DFT results

We ran rev-vdW-DF2 on SiH$_{2}$ on the (110) surface of molybdenum and found that its shortest Si–Mo bond length between adsorbate and surface is 2.47 angstrom, its shortest H–Mo bond length between adsorbate and surface is 1.84 angstrom and its longest intra-adsorbate Si-H bond length is 1.71 angstrom.